amorphous SiO2 with 4.1 OH per nm², reaction O-[C6H15Si]* + HfCl4 → O-HfCl3* + [C6H15Si]Cl at a full inhibitor layer of butyl(dimethylamino)dimethylsilane (bound by SiMe2(nBu)(NMe2) + H* → SiC6H15* + C2H7N; 2.1 per nm²), 1.45 nm² cell, gas at 10 Pa by transition-state theory on optB88-vdW//r²SCAN+rVV10 (remark: not checked against measurements; one patch of a glass that a learned potential made; the slab has a lower form; with estimated vibrations) → base-10 logarithm of the per-site net rate in s⁻¹ at 150 °C, assuming no competing reactions -14.7, base-10 logarithm of the per-site net rate in s⁻¹ at 250 °C, assuming no competing reactions -12.0, base-10 logarithm of the per-site net rate in s⁻¹ at 350 °C, assuming no competing reactions -10.1
In-Ga-Zn oxide (amorphous, 1:1:4 metal atomic ratio), O atom (of a hydroxyl; neighbours Zn at 2.02 Å (which has 4 O), Zn at 2.14 Å (3 O), In at 2.16 Å (5 O); H at 0.984 Å; 0.98 Å from the defect) at interstitial H (charge -1; as a hydroxyl; nearest metals Ga at 2.5 Å, Zn at 2.6 Å, Zn at 2.6 Å, In at 2.6 Å and Zn at 2.7 Å) by DFT-r2SCAN (remark: not checked against measurements; a learned potential made the glass; it may ionize in a larger cell; metals trap two of the electrons, and in HSE06 such forms are almost never as stable as charge +1; without the cell's charged background, about 0.2 eV higher per unit of positive charge; with the core hole its sign may differ) → initial-state O 1s core-level shift (CLS) from the mean O binding energy in the defect-free film 0.71 eV, initial-state O 1s core-level binding energy shift relative to the same atom in the defect-free structure 0.93 eV
SiH$_{2}$Cl$_{2}$ + SiHCl$_{3}$ → SiH$_{2}$ClSiCl$_{3}$ + HCl (silylation, gas phase) by CCSD(T)//ωB97X-D3(BJ) (remark: not checked against measurements) → heat of reaction ΔH at 298 K 97.5 kJ/mol
β-Si$_{3}$N$_{4}$ (No. 176), Cr interstitial, best-case growth conditions for incorporation, μ_Cr = 0 eV with the elemental standard state as zero by r²SCAN with HSE06 band edges (remark: a lower state may be missing; not checked against measurements) → E$_{form}$ (E$_{F}$ at midgap) 3.15 eV
bare AlAs(110), reaction Mg (adatom) + Al (top layer) → Mg (top layer) + Al (adatom) (an adatom's exchange into the top layer), 1.36 nm² surface cell by r²SCAN+rVV10 → zero-point energy correction to the reaction energy 0.00 eV
surface reaction HCl_ad → Cl_ad + H_ad on Mo(110) in the presence of 10.7 preadsorbed O per nm², surface cell area 1.12 nm² by harmonic transition-state theory on rev-vdW-DF2 (remark: this method missed its lab check on clean surfaces' barriers; the layer has a lower arrangement that the search missed; any barrier to entering the layer is left out; the saddle is mainly another motion than the bond's breaking) → log10(s$_{r}$) at 300 °C, with s$_{r}$ the reactive sticking coefficient without blocking by the layer -0.3
amorphous InGaZnO$_{4}$ cooled from the melt at 270 K/ps, O atom (bonded to 3 In; 3.69 Å from the defect) at an O vacancy holding one H (charge -1; as H on metal; the missing O was bonded to 1 In, 1 Ga and 2 Zn; nearest metals Zn at 1.7 Å, Zn at 1.8 Å, Ga at 1.8 Å, In at 2.6 Å and Zn at 3.3 Å) by DFT-r2SCAN (remark: not checked against measurements; a learned potential made the glass; it may ionize in a larger cell; metals trap two of the electrons, and in HSE06 such forms are almost never as stable as charge +1; without the cell's charged background, about 0.2 eV higher per unit of positive charge; with the core hole its sign may differ) → initial-state O 1s core-level shift (CLS) from the mean O binding energy in the defect-free film -0.14 eV, initial-state O 1s core-level binding energy shift relative to the same atom in the defect-free structure 0.06 eV
In-Ga-Zn oxide (amorphous, 2:1:1 metal atomic ratio), O atom (bonded to 3 In; 2.27 Å from the defect) at an O vacancy holding two H (charge +2; as one H on metal and a hydroxyl; the missing O was bonded to 4 In; nearest metals In at 2.0 Å, In at 2.3 Å, In at 2.4 Å, In at 2.7 Å and In at 3.6 Å) by HSE06 on r²SCAN geometries (remark: such values missed their lab check; a learned potential made the glass) → C_Q(¹⁷O) 5.12 MHz
In-Ga-Zn oxide (amorphous, 3:1:1 metal atomic ratio), O atom (bonded to 1 In, 1 Ga and 1 Zn at 1.80 to 2.12 Å), sample 3, generated by quenching, no defect introduced by HSE06 on r²SCAN geometries (remark: such values missed their lab check; a learned potential made the glass) → C_Q(¹⁷O) 4.65 MHz
In-Ga-Zn oxide (amorphous, 5:1:6 metal atomic ratio), O atom (bonded to 2 In and 1 Zn; 2.80 Å from the defect) at an O vacancy holding one H (charge +1; as H on metal; the missing O was bonded to 1 In, 1 Ga and 1 Zn; nearest metals Ga at 1.8 Å, In at 2.0 Å, Zn at 2.8 Å, In at 3.4 Å and Zn at 3.7 Å) by DFT-r2SCAN (remark: such values missed their lab check; a learned potential made the glass) → C_Q(¹⁷O) 4.38 MHz, η$_{Q}$ 0.58
aqueous [ZrF4(H2O)4], dodecahedral, singlet by ωB97M-V/SMD//B3LYP-D4 with no outer waters → HOMO level -11.887 eV, LUMO energy level (E$_{LUMO}$, potentially a diffuse state) 0.570 eV, solvation energy from a continuum solvent model -140.2 kJ/mol, molecular electric dipole moment 4.53 D
the gas-phase dissociative ionization e⁻ + GaCl2(OH) → GaCl(OH) + Cl⁺ + 2 e⁻ by B2GP-PLYP-D3(BJ)//ωB97X-D3(BJ) (remark: not checked against measurements) → thermodynamic energy threshold E$_{thr}$ at 0 K 17.06 eV
the reaction RuOF* → RuO* + F* on Ru(0001) precovered with 23.6 B per nm², 1.02 nm² cell by harmonic transition-state theory on optB88-vdW//rev-vdW-DF2 (remark: the same calculation in rev-vdW-DF2 missed its lab check on clean surfaces' barriers; a pose with a barely broken bond is lower; an adsorbed state may be short-lived; the layer has a lower arrangement that the search missed; the surface itself rearranges; the search may have missed a lower arrangement of the layer; only an estimate, as no saddle converged) → 200 °C forward rate constant, log10(k/s⁻¹) 12.3, 300 °C forward rate constant, log10(k/s⁻¹) 12.4, 400 °C forward rate constant, log10(k/s⁻¹) 12.4
bare NiAl(110) surface, S atom (bonded to 2 H, and to Ni of the surface) of intact adsorbed H2S, adsorbed at an areal density of 1.08/nm² by PBEsol ΔSCF on r²SCAN+rVV10 geometries (remark: its lab check passed, but had no case like this) → Fermi-referenced S 2p3/2 XPS binding energy calibrated to a single measured peak 163.94 eV
Zn+Zr co-substituted rocksalt AlN (cation-site fractions: 8.33% Zn, 8.33% Zr), zero stress, one Al$_{40}$Zn$_{4}$Zr$_{4}$N$_{48}$ special quasirandom structure (SQS) by r²SCAN+rVV10 (remark: this method missed its lab check) → total energy difference with respect to the wurtzite phase 295.9 meV per formula unit
Si, vacancy–O complex (v$_{\mathrm{Si}}$–O$_{\mathrm{i}}$), spin magnetic moments of 0 and 1 μB in charge states 0 and -1, respectively by DFT-r2SCAN (remark: such values missed their lab check) → emission linewidth at 0 K for hole capture by the -1 charge state 0.10 eV
SiO$_{2}$ on Si$_{0.75}$Ge$_{0.25}$(001) strained to the silicon lattice, Si dangling bond (backed by two Si and one Ge, a model of the Pb1 centre) near the interface, 1.0 Å into the Si0.75Ge0.25 from interface 1, total charge 0, reaction: Si-H + H′2 → Si-H′ + HH′ by HISS (remark: one path at one site in one model; the same calculation in HSE06 missed its lab check) → barrier for the forward reaction 2.81 eV, reverse barrier 2.93 eV, total-energy change from initial to final state -0.11 eV
bare W(110), reaction CH3SO3* → CH3* + SO2* + O* at a full inhibitor layer of methanesulfonic acid (bound by MeSO3H → CH3SO3* + ½ H2; 6.1 per nm²), 1.48 nm² cell by transition-state theory on optB88-vdW//r²SCAN+rVV10 (remark: r2SCAN+rVV10 missed its lab check on layers' densities and losses; faster ways of decomposing weren't searched; other bonds change too; the product can fall back, so it assumes a further step that takes 1 s; the products may lie far above their lowest places; with estimated vibrations) → base-10 logarithm of the per-site net rate in s⁻¹ at 150 °C, assuming no competing reactions -11.5, base-10 logarithm of the per-site net rate in s⁻¹ at 250 °C, assuming no competing reactions -9.3, base-10 logarithm of the per-site net rate in s⁻¹ at 350 °C, assuming no competing reactions -7.8, base-10 logarithm of the per-site net rate in s⁻¹ at 450 °C, assuming no competing reactions -6.7
a free-standing (11-20) film of 8 cation layers cut from hexagonal (P-3m1) La2O3, indexed on a 3.9 × 3.9 × 6.1 Å cell, bare by r²SCAN+rVV10 (remark: not checked against measurements; the k-mesh can miss a band edge) → bulk-referenced electron affinity (average of the two surfaces) 0.16 eV
gas-phase reaction TiCl4(NH2Me) → TiCl4 + MeNH2 by a collision-limit estimate on CCSD(T)//PBE0-D3(BJ) (remark: not checked against measurements) → upper-limit estimate of log10(k$_{∞}$ / s⁻¹) at T = 200 °C 8.9, upper-limit estimate of log10(k$_{∞}$ / s⁻¹) at T = 300 °C 10.4, upper-limit estimate of log10(k$_{∞}$ / s⁻¹) at T = 400 °C 11.5
hydroxylated (-111) surface of monoclinic HfO$_{2}$ with 2.3 terminal and 2.3 bridging OH groups per nm², Cl atom (bonded to Si, and to Hf of the surface; Cl-Si 2.32 Å, Cl-surface Hf 2.68 Å) of intact adsorbed Si(nPr)Cl3, adsorbed at an areal density of 0.76/nm² by r²SCAN+rVV10 (remark: at best metastable, as a reacted form is lower) → vertical position with respect to the top non-H surface atom prior to adsorption 0.8 Å
the reaction Al(acac)(CH3)* → Al(acac)* + CH3* on Rh(211), acac: acetylacetonate by r²SCAN+rVV10//rev-vdW-DF2 (remark: the same calculation in rev-vdW-DF2 missed its lab check; the slab's lower magnetic state isn't used) → barrier height from the adsorbed reactant to the transition state 0.10 eV
bare TiN(100) surface, reaction MoOF4 → MoOF3* + F* at a full inhibitor layer of acetylacetone (enol) (bound by Hacac → C5H7O2* + ½ H2; 3.4 per nm²), less one molecule per cell,, 1.78 nm² supercell by r²SCAN+rVV10 → atoms-in-molecules (AIM) charge of the reacting Mo atom at the transition state 2.10 e, atoms-in-molecules (AIM) charge of the reacting F atom at the transition state -0.73 e
a-Al$_{2}$O$_{3}$ with an OH site density of 7.2 sites/nm², reaction O-H* + MoCl5 → O-MoCl4* + HCl at a full inhibitor layer of acetylacetone (enol) (bound by Hacac + OH* → C5H7O2* + H2O; 3.6 per nm²), 1.11 nm² supercell by rev-vdW-DF2//r²SCAN+rVV10 (remark: not checked against measurements; a surface atom is drawn up, over an unknown barrier; an unconfirmed saddle; one patch of a glass that a learned potential made; the adsorbed precursor is ionized, so this holds only at about one per cell; the slab has a lower form) → activation energy E$_{a}$ referenced to the adsorbed state 1.93 eV
perovskite SrTiO3, (111) film at +0.5% biaxial strain, space group Cc, pseudocubic axes a ≤ b ≤ c by DFT-PBEsol (remark: the same calculation in PBEsol on the r2SCAN+rVV10 structure missed its lab check; its symmetry isn't settled) → optical dielectric constant along the a axis 6.02, optical dielectric constant along the b axis 6.09, ε$_{∞}$ along c 6.09
wurtzite BeO, Mo incorporated on the Be sublattice by DD-RSH-CAM → zero-phonon line for electron capture in charge state +2 6.47 eV, Franck–Condon shift for electron capture at charge +2 1.51 eV, average phonon energy ⟨ħω⟩ for electron trapping at a defect of charge +2 109 meV, lower limit on the Huang–Rhys factor for electron capture by a center of charge +2 13.8, classical barrier for nonradiative electron capture in the +2 charge state 4.07 eV, photoluminescence peak energy for radiative recombination of a conduction-band electron with the defect in charge state +2 4.96 eV
aqueous cleavage of the B-N bond of B(OH)2-NHBH2 (a cluster model of boron nitride) by OH⁻, 3 extra explicit H2O, [etchant] = 1 M, associative pathway by LC-ωPBE-D3(BJ)/SMD//B3LYP-D4 (remark: this method missed its lab check; the change with temperature is unreliable) → log10 of the per-bond transition state theory rate in s⁻¹ at 80 °C in 1 M etchant 0.1
SiF$_{2}$CH$_{3}$ on Si-terminated CoSi$_{2}$(111) by r²SCAN+rVV10//rev-vdW-DF2 (remark: the same calculation in rev-vdW-DF2 missed its lab check) → ΔE$_{form}$ (ref. CH$_{4}$(g), SiH$_{4}$(g), HF(g), H$_{2}$(g)) -3.49 eV
gaseous MoO2Cl2(AsH3)⁻, doublet, in loosely held pieces, anion of: (arsine)dichlorodioxomolybdenum by ωB97X-D3(BJ) → stockholder (Hirshfeld) charge on Mo 0.65 e, Hirshfeld partial charge on each oxygen atom -0.43 e, Hirshfeld partial charge on each chlorine atom -0.35 e, Hirshfeld spin population on the Mo atom 0.78, Hirshfeld spin population on each O atom 0.03, Hirshfeld spin population on each Cl atom 0.07
Mn_2 cluster on monolayer WSe$_{2}$, putative global minimum, unreacted with the surface by r²SCAN+rVV10 (remark: this method missed its lab check) → E$_{b}$/n relative to isolated adatoms (positive = attractive) 0.44 eV, energy required to detach a single atom from the cluster onto the bare surface as an isolated adatom 0.87 eV, binding energy per atom relative to free atoms (positive = bound) 0.96 eV
near-interfacial V_O in Si$_{0.75}$Ge$_{0.25}$(001)/SiO$_{2}$/HfO$_{2}$ (Si$_{0.75}$Ge$_{0.25}$ pseudomorphic to Si), 2.2 Å into the amorphous SiO2 from interface 1, the upper (001) face of Si0.75Ge0.25 against SiO2, at a site bonded to 2 Si by DFT-HSE06 (remark: one site in one model; one charge is only metastable; not converged with the cell's size; this method missed its lab check; includes rebonding) → vertical transition level relative to the valence band maximum of Si$_{0.75}$Ge$_{0.25}$, q = +2 → +1 1.18 eV, E$_{relax}$ after vertical transition (+2 → +1) 2.38 eV, ΔQ between the relaxed geometries of charge states +2 and +1 20.0 amu^½ Å
H$_{2}$O$_{2}$-induced Si–Ge bond oxidation in aqueous medium for a cluster mimicking SiGe beneath a native oxide film (Si(OSiH$_{3}$)$_{3}$-GeH$_{3}$), stepwise oxidative pathway, 1 M etchant, 3 added explicit waters by PBE0-D3(BJ)/SMD//B3LYP-D4 (remark: this method missed its lab check; the change with temperature is unreliable; ωB97M-V's barriers for Ge and SiGe are far above those from measured etch rates) → log10 of the per-bond transition state theory rate in s⁻¹ at 80 °C in 1 M etchant -4.4